DFT results

anti-CdI2-type silver subfluoride, (01-12) face by r2SCAN+rVV10 → work function 4.99 eV